Calculations on Mg_{Hf}-H_{i} in m-HfO2 with DFT (r2SCAN) (remark: the host may rearrange around Mg_Hf–H_i(+1)) yield a metastable transition level above valence band (+1/0) of 0.28 eV.